DFT results

Task: estimate the r²SCAN result for Sc3Hf5P8 [R-3m].
Answer: average volume per atom 18 Å³/atom

Q: What does r2SCAN+rVV10 give for triclinic FrAs2Se4 [P-1]?
A: The average QTAIM charge of Fr is 0.80 e, the average QTAIM charge of As is 0.59 e and the average QTAIM charge of Se is -0.49 e.

Task: estimate the r2SCAN+rVV10 shifted to the HSE06 gap result for C12H4Br4O2 [P21/c].
Answer: threshold energy for direct absorption of 10 per micrometer 1.67 eV and limiting efficiency of a 0.5-micrometre-thick solar cell based on the direct absorption spectrum 25.8 %

Q: What does r²SCAN give for CaZnGe [P-6m2]?
A: The dip position in the reflection spectrum is 740 nm and the dip reflectance is 40 %.

Task: estimate the r2SCAN+rVV10 result for monoclinic Ga2MgBa2As4 [C2/m].
Answer: 46 component of the elastic stiffness tensor in Voigt notation 8.3 GPa

Task: estimate the r²SCAN result for orthorhombic CuNa2P [Cmcm].
Answer: conduction-band density-of-states effective mass 0.44 m_e, effective conduction band density of states (300 K) 7.4e+18 cm^-3, energy difference between the first and second conduction bands 0.12 eV, hole effective mass m_p* 0.79 m_e, m*_DOS,h 0.93 m_e and effective density of states in the valence band at 300 K 2.2e+19 cm^-3

Q: What does HSE06 give for monoclinic Zn2Ag5F12 [C2/m]?
A: The calculated min. direct gap is 1.50 eV.

Task: estimate the r2SCAN+rVV10 result for orthorhombic AcTl2SbS4 [Imma].
Answer: energy above the ground-state hull 77 meV/atom, crystal binding energy relative to isolated atoms 3.97 eV/atom, crystallographic density D_x 6.58 g/cm^3 and formation energy with SOC -0.976 eV/atom

Task: estimate the HSE06 result for Magnéli phase Ti5O9.
Answer: largest sphere-integrated Ti moment magnitude 0.64 μ_B

Q: What does r²SCAN give for Y2RhIr3Ge4 [P-4m2]?
A: The reflectance at 450 nm is 44 %, the reflectance at 550 nm is 52 %, the reflectance at 633 nm is 54 % and the reflectance at 650 nm is 55 %.

Q: What does r2SCAN+U give for monoclinic CaMn3P4O14 [P2_1/c]?
A: The 44 component of the elastic stiffness tensor in Voigt notation is 50.9 GPa, the 55 component of the elastic stiffness tensor in Voigt notation is 43.3 GPa, the 66 component of the elastic stiffness tensor in Voigt notation is 49.0 GPa, the 15 component of the elastic stiffness tensor in Voigt notation is -5.3 GPa, the 25 component of the elastic stiffness tensor in Voigt notation is 4.0 GPa and the 35 component of the elastic stiffness tensor in Voigt notation is 10.5 GPa.

Task: estimate the r²SCAN result for layered perovskite strontium pyroniobate [Cmc2_1].
Answer: 4d orbital population per Nb atom (occupied states) 2.6, centroid of the occupied Nb 4d PDOS (E_VBM = 0) -3.44 eV, 2p orbital population per O atom (occupied states) 5.0 and centroid of the occupied O 2p PDOS (E_VBM = 0) -2.00 eV

Task: estimate the r2SCAN+rVV10 result for LaScAs [P4/nmm].
Answer: shortest Sc–As distance 2.87 angstrom and shortest La–As distance 3.15 angstrom

Q: What does r2SCAN+rVV10 give for trigonal TiBiS2 [P3m1]?
A: The 6s orbital population per Bi atom (occupied states) is 1.9, the band center ε_6s − E_F of occupied Bi states is -11.00 eV, the 6p orbital population per Bi atom (occupied states) is 2.8, the 3d orbital population per Ti atom (occupied states) is 2.8, the band center ε_3d − E_F of occupied Ti states is -3.21 eV and the 3p orbital population per S atom (occupied states) is 4.6.

Task: estimate the r²SCAN result for rhombohedral RuV3Hf2 [R-3m].
Answer: shortest V–Ru distance 2.56 angstrom and shortest Hf–V distance 2.99 angstrom

Task: estimate the r²SCAN result for YAu4GaAl2 [R-3m].
Answer: dip position in the reflection spectrum 400 nm and dip reflectance 58 %

Task: estimate the HSE06 result for orthorhombic FeBrCl2 [Imma].
Answer: calculated energy gap 1.8 eV

Task: estimate the r²SCAN result for tetragonal Al2GaZnCa [I4mm].
Answer: average volume per atom 19 Å³/atom

Task: estimate the r²SCAN result for hexagonal Al2Ni3La [P6/mmm] (remark: metallic, and in good metals electrons carry most of the heat).
Answer: Pugh's ratio B/G 1.97, longitudinal sound velocity 5.57 km/s, transverse sound velocity 3.06 km/s, average speed of sound 3.41 km/s, Debye temperature (Θ_D) 407 K and minimum lattice thermal conductivity 1.0 W/mK

Task: estimate the r²SCAN result for tetragonal GaNbTa2 [P4/mmm].
Answer: E_form -0.2 eV/atom

Task: estimate the r2SCAN+U result for monoclinic CrMn15O32 [C2/m].
Answer: conduction-band effective mass 19.00 m_e

Task: estimate the r²SCAN result for SrCaCu [Cmcm] (remark: metallic, and in good metals electrons carry most of the heat).
Answer: Pugh's ratio B/G 1.88, longitudinal sound velocity 3.48 km/s, transverse sound velocity 1.94 km/s, average speed of sound 2.16 km/s, Debye temperature (Θ_D) 199 K and minimum lattice thermal conductivity 0.39 W/mK

Task: estimate the r2SCAN+U result for monoclinic Li2MoP2O8 [Cc].
Answer: shortest P–O distance 1.51 angstrom, shortest Li–O distance 1.85 angstrom and shortest Mo–O distance 1.96 angstrom

Task: estimate the r²SCAN result for hexagonal AuCuV4C2 [P-6m2].
Answer: perceptual lightness L* 81, color coordinate a* 0.00, CIELAB yellow-blue coordinate b* 6 and CIE 1976 a,b chroma 6